{"compound": "hafnium silicate (HfSiO₄)", "space_group": "I4₁/amd", "system": "Hf-site Ni (NiHf), net charge -1, electron spin 3/2, roughly Cs local symmetry", "method": "PBEsol on HSE06 geometries", "sum of Hf atomic spin populations [electrons]": 0.01, "sum of Ni atomic spin populations [electrons]": 1.95, "sum of O atomic spin populations [electrons]": 1.01, "sum of Si atomic spin populations [electrons]": 0.03}
{"compound": "monoclinic hafnium oxide", "system": "Zr-O pair (Zr_Hf–Oᵢ), q = +1, S = 1/2, approximately C1 symmetry", "method": "PBEsol on HSE06 geometries", "remark": "this charge is never the stable one", "sum of Hf atomic spin populations [electrons]": 0.00, "sum of O atomic spin populations [electrons]": 1.01, "sum of Zr atomic spin populations [electrons]": -0.01}
{"compound": "ordered Hf₀.₅Zr₀.₅O₂", "space_group": "Pc", "system": "La-Mg pair (LaHf–MgHf), polar orthorhombic, layer-by-layer Hf/Zr ordering on (001), defect charge 0, total spin 1/2, defect point group ≈ C1", "method": "DD-PBE0 on HSE06 geometries", "remark": "a lower, rearranged state exists", "sum of Hf atomic spin populations [electrons]": -0.01, "sum of La atomic spin populations [electrons]": 0.00, "sum of Mg atomic spin populations [electrons]": 0.00, "sum of O atomic spin populations [electrons]": 1.03, "sum of Zr atomic spin populations [electrons]": -0.02}